DFT results

Compound  Space group  Case  Functional  Result
TiWN2  P-6m2  (11-20) surface, 5.7 Å film  PBEsol  work function 4.3 eV
LiB2C4  Amm2  (010) surface, 7.9 Å film  PBEsol  density of states within about 0.2 eV of the Fermi level 0.454 states/eV per atom